DFT results

crystal & space group & method & result & lab value \\
\hline
ScIrZn2 intermetallic & No. 225 & GGA-PBE & net magnetic moment 0.00 μB per atom & - \\
AsNSr3 & No. 62 & r²SCAN & density 4.43 g/cm³; energy above competing phases -86 meV/atom; cohesive energy 3.71 eV/atom & - \\
marcasite-type P2Ru & - & GGA-PBE & formation energy -0.64 eV per atom & - \\
NiAl intermetallic & No. 198 & GGA-PBE & formation energy -0.63 eV per atom & NiAl (Pm-3m): formation enthalpy -118.5 kJ/mol (298 K) \\